DFT results

crystal & symmetry & case & theory & remark & result \\
\hline
orthorhombic SrZnSb₂ & Pnma, No. 62 & - & r2SCAN meta-GGA & - & calculated bandgap energy 0.0 eV \\
orthorhombic CdHg₄SSe₄ & Imm2, No. 44 & (010) facet, 8.6 Å thick film & MS0 & - & calculated Eg (direct) 0.818 eV \\
NiCO5 & P1 & - & optB86b-vdW+U & doubtful: the run may have ended in a false, metastable or unconverged electronic or spin state & net magnetization 0.3 Bohr magnetons per atom \\
Mg2Al2S2Se3 & P-3m1 & sheet, 1 layer & rVV10 & - & formation energy per atom -1.2 eV atom⁻¹ \\
tetragonal Cs₂NiBrCl₅ & I4mm, No. 107 & iodine incorporated on the chlorine sublattice (site 1 of 2), x_I = 5% & DFT (PBEsol) & doubtful & reflectance (589 nm) 6.426 %; n at 589 nm 1.415 \\
tetragonal V₅Al₃ & I4̄m2, No. 119 & (100) facet, 7.4 Å thick film & HSEsol & - & work function φ 4.5 eV \\
tetragonal Ta₄Mo₅ & I4/mmm, No. 139 & (110) facet, 20.3 Å thick film & rev-vdW-DF2 & doubtful: it includes the strain energy of another functional's geometry & specific surface energy 3.0 J/m² \\
rhombohedral Sr₃ScCrO₆ & R3̄c, No. 167 & nitrogen incorporated on the oxygen sublattice, substituted fraction x = 1/24 & r2SCAN meta-GGA & not the ground state & a-axis lattice constant 9.701 Å; lattice constant c 10.91 Å; mean distance between the dopant and its 2 nearest neighbours 1.999 Å; relative variation of the volume per atom 0.247 % \\
BaCaIr2N2 & P-4m2 & - & r2SCAN meta-GGA & - & a-axis lattice constant 3.751 Å; lattice constant c 7.895 Å \\
Hf3ZrSe6Te2 & Cm & sheet, 1 layer & HSE06+D3 & - & calculated bandgap energy 0.6 eV \\
tetragonal YGe₂NbO₈ & I4̄m2, No. 119 & bismuth incorporated on the germanium sublattice (site 1 of 2), substituted fraction x = 1/6 & WC & doubtful: it includes the strain energy of another functional's geometry & substitutional energy 4.3 eV \\
rhombohedral InAlAsSb & R3m, No. 160 & (112̄0) facet, 10.8 Å thick film & HISS & - & VBM depth below vacuum 5.4 eV \\